{"formula": "AgLi7O4", "sg": "P-43m, cubic", "xc": "r²SCAN", "remark": "doubtful: the cell and its end members may not have kept one structure", "E_mix (ref. Li2O and Ag2O, both Fm-3m) [meV/atom]": 93.88}